Simulation summary

DFT-HSE06 gives the (10-10) surface of trigonal Bi4Pt3Te2 (P31m, No. 157) (18.3 Å slab) (remark: doubtful: it includes the strain energy of another functional's geometry) a surface energy per unit area of 0.61 J m-2.
DFT-r2SCAN predicts that the (10-10) surface of trigonal GaRh3Sc2 (P-3m1, No. 164) (11.4 Å slab) has a surface energy per unit area of 2.02 J m-2.
BEEF-vdW predicts that the (10-10) surface of trigonal GeNi2Zn2 (P-3m1, No. 164) (3.4 Å slab) (remark: doubtful: it includes the strain energy of another functional's geometry) has a surface energy per unit area of 1.41 J m-2.
PET-MAD-S 1.6 (machine-learned potential) gives the (100) surface of tetragonal Au2GaLaSi (P4/nmm, No. 129) (6.5 Å slab) a surface energy per unit area of 1.16 J m-2.
HISS predicts that the (100) surface of ScSeS (P-1) (11.2 Å film) (remark: doubtful: it includes the strain energy of another functional's geometry) has a surface energy per unit area of 0.74 J m-2.
r2SCAN+SOC predicts that the (010) surface of orthorhombic Ag2GeTe3 (Imm2, No. 44) (13.1 Å slab) (remark: doubtful: it includes the strain energy of another functional's geometry) has a surface energy per unit area of 0.21 J m-2.
DFT-r2SCAN predicts that the (001) surface of TiIn (Pmma) (10.2 Å film) has a surface energy per unit area of 1.20 J m-2.
HSE12s+SOC predicts that the (10-11) surface of OsTlO3 (R-3) (9.0 Å film) (remark: doubtful: it includes the strain energy of another functional's geometry) has a surface energy per unit area of 0.29 J m-2.